First-principles data

* vitreous MgSiO3, reaction Mg-O + NH3 → Mg-NH2 + H-O of one molecule with one Mg-O bond, at one 1.97 Å bond picked for a low transition state, with the attacked Mg bonded to 4 O, and the leaving O to 1 Si and 2 Mg at angles of 91° and 141° to the bond, in the product: r2SCAN+rVV10 (remark: a learned potential made the glass; other bonds change too; the attacked bond doesn't fully break) Bader charge of the attacked Mg 1.67 e, Bader charge of the leaving O -1.50 e, Bader charge of the molecule's N -1.59 e, Bader charge of the transferred H 0.67 e
* amorphous CaMgSi2O6, reaction Mg-O + NH3 → Mg-NH2 + H-O of one molecule with one Mg-O bond, at one 1.97 Å bond picked for a low product, with the attacked Mg bonded to 4 O, and the leaving O to 1 Si and 2 Mg at angles of 112° and 125° to the bond, before the molecule comes: r2SCAN+rVV10 (remark: a learned potential made the glass) Bader charge of the attacked Mg 1.68 e, Bader charge of the leaving O -1.64 e